Simulation summary

r2SCAN run on N2TaTiVZr in Pma2, No. 28, 2 + 2 superlattice finished: mean Zr–neighbor distance (5 nearest neighbors) = 2.281 Å
r2SCAN run on Sc4RuCuAgGa in R-3m, 2 + 2 superlattice finished: formation energy from the elements = -0.50 eV/atom
vdW-DF-cx run on AuPdSn8 in P2/c, No. 13, 2 + 2 superlattice finished: DOS within ~0.4 eV of E_F = 0.397 states/eV per atom
r2SCAN run on Hf2IrPdSi2 in P21/c, No. 14, 2 + 2 superlattice finished: ρ = 12.44 g cm⁻³, ⟨d_NN⟩ = 2.544 Å, lattice parameter along the a axis = 7.750 Å, b-axis length = 7.510 Å, c-axis lattice parameter = 6.529 Å, conventional-cell β = 90.04 deg
PBEsol run on Co3Ni3Ru2Ta2Ti2 in R3m, No. 160, 2 + 2 superlattice finished: atomic volume = 12.8 A^3/atom
WC run on alpha-AgGaO2 in R-3m (remark: doubtful: it includes the strain energy of another functional's geometry) finished: formation energy from the elements = -1.31 eV/atom
vdW-DF run on HfSb2 in P4/nmm, No. 129 finished: B_0 = 77 GPa
SevenNet-l3i5 (machine-learned potential) run on GeHgSb2 in I-42d, No. 122 finished: atomic volume = 32.8 A^3/atom
vdW-DF2 run on MgCo2Zn3SnSi in P3m1, 1 + 1 superlattice (remark: doubtful: it includes the strain energy of another functional's geometry) finished: formation energy from the elements = 0.05 eV/atom
LDA run on ZrNbC in P-3m1, 4 + 4 superlattice finished: computed band gap = 0.00 eV
r2SCAN run on GaLaMgY in P4mm, No. 99 finished: ρ = 4.950 g cm⁻³, ⟨d_NN⟩ = 3.180 Å, lattice parameter along the a axis = 3.740 Å, c-axis lattice parameter = 7.721 Å, mean Ga–neighbor distance (13 nearest neighbors) = 3.380 Å
PBEsol run on Co6MnPt in Pmm2, No. 25 (remark: doubtful) finished: net spin moment = 0.87 μB/atom
MACE-MPA-0 (machine-learned potential) run on Co2CuRu3 in P3m1, No. 156 finished: elastic stiffness constant C44 = 84.78 GPa, highest phonon frequency at q = 0 for the cell used in the calculation = 243.2 cm⁻¹, isotropic Poisson ratio (VRH) = 0.288, v_L (polycrystal) = 5.936 km s⁻¹, transverse sound velocity v_t of the polycrystalline aggregate = 3.241 km s⁻¹, θ_D from the mean sound velocity = 459.5 K
GW (G0W0@HSE06) run on Zn4TeSSe2 in P2221, 2 + 2 superlattice (remark: doubtful: differences from other cells or methods may come from unequal k-meshes, smearings or other settings) finished: computed band gap = 2.50 eV
r2SCAN run on LaLuV2O8 in P2/c, 2 + 2 superlattice (remark: doubtful) finished: hole effective mass m_h* harmonically averaged over directions = 5.005 m_0
PBEsol run on S4SeSr6Te in C2, No. 5 finished: hole effective mass m_h* harmonically averaged over directions = 0.499 m_0